First-principles data

Compound & Symmetry & System & Functional & Remark & Density of states within about 0.2 eV of the Fermi level [states/eV per atom] \\
\hline
MnS & #194 & ε_[0001] = -3.6%, uniaxial & WC & doubtful & 0.128 \\